Simulation summary

TeSe [P1, No. 1] | r2SCAN+rVV10 | bulk modulus 23 GPa
Ni4Ta2O9 [P-3c1] | r²SCAN | bulk modulus 195 GPa
HfRh₃B [Pm3̄m, No. 221] | r2SCAN+rVV10 | bulk modulus 250 GPa
La3GaSe2 [Immm] | r2SCAN+rVV10 | bulk modulus 65 GPa